DFT results

Formula & System & Theory & Remark & Result \\
\hline
CO* on O-precovered Ir(211), 5.5 O nm⁻² & 1.09 nm² cell & r²SCAN+rVV10//rev-vdW-DF2 & the same calculation in rev-vdW-DF2 missed its lab check on clean surfaces & adsorption energy (negative values indicate binding) -2.17 eV; E_ads − E_ads(clean surface), positive if weaker 0.54 eV \\
Mo(C6H6)2 adsorbed on Mo(321) with a precoverage of 10.8 NH nm⁻² & 1.67 nm² cell & optB88-vdW//rev-vdW-DF2 & the same calculation in rev-vdW-DF2 missed its lab check on clean surfaces; an adsorbed state may be short-lived; it may split as it lands & adsorption energy (negative values indicate binding) -0.75 eV \\
CO on GaN(10-10) with every top Ga capped by one OH and every top N capped by one H & coverage 1.01 per nm², intact & rev-vdW-DF2//r²SCAN+rVV10 & not checked against measurements; at best metastable, as a reacted form is lower in r2SCAN+rVV10 & E_ads (negative for stable adsorption) -0.18 eV \\
CH3CH(CH3)OH adsorbed on Ru(0001) precovered with 1.9 chd per nm² & 1.59 nm² cell, chd: 1,3-cyclohexadiene & optB88-vdW//rev-vdW-DF2 & the same calculation in rev-vdW-DF2 missed its lab check on clean surfaces & adsorption energy (negative values indicate binding) -0.93 eV \\